At the PBEsol level, W4Ta [R-3m, #166] shows a lowest zone-centre optic mode frequency (negative when imaginary) of 165.6 cm^-1.
At the MACE-MPA-0+D3(BJ) (machine-learned potential) level, Cu2Al2SeSTe2 [C2] shows a lowest zone-centre optic mode frequency (negative when imaginary) of 46.38 cm^-1.
According to HSE06, Mo2IrRh [I4/mmm] has a lowest zone-centre optic mode frequency (negative when imaginary) of 144.0 cm^-1.
According to PBEsol, ScMoFe4 [F-43m] has a lowest zone-centre optic mode frequency (negative when imaginary) of 118.7 cm^-1.
According to HSE06+D3, Be2Cl3I [Cm, #8] has a lowest zone-centre optic mode frequency (negative when imaginary) of 39.44 cm^-1.
At the r2SCAN level, NiCr4AgTe8 [F-43m, #216] (remark: doubtful: the run may have ended in a false, metastable or unconverged electronic or spin state) shows a lowest zone-centre optic mode frequency (negative when imaginary) of -165.7 cm^-1.
According to PET-OMat-S (machine-learned potential), Zn2AuLaSi [Imm2, #44] has a lowest zone-centre optic mode frequency (negative when imaginary) of 62.34 cm^-1.
At the r2SCAN level, Ti4HfC4 [I4/m] shows a lowest zone-centre optic mode frequency (negative when imaginary) of 148.3 cm^-1.
According to rVV10, Sn3HfS4Se4 [P3m1, #156] has a lowest zone-centre optic mode frequency (negative when imaginary) of 46.67 cm^-1.
At the PBEsol level, CaSrCs2I6 [Fm-3m, #225] shows a lowest zone-centre optic mode frequency (negative when imaginary) of -25.69 cm^-1, a relative permittivity ε_r (electronic contribution, averaged over directions) of 3.432, a long-wavelength refractive index n_∞ averaged over polarisation directions of 1.853 and a birefringence (n_e − n_o) of 0.000.
At the PBEsol level, LiZrCu4 [F-43m] (+1.5% shear strain between [110] and [001]) shows a lowest zone-centre optic mode frequency (negative when imaginary) of 113.8 cm^-1.
At the HSE06 level, Al3V2 [C2/m, #12] (+1% axial strain in the [001] direction) shows a lowest zone-centre optic mode frequency (negative when imaginary) of 189.7 cm^-1.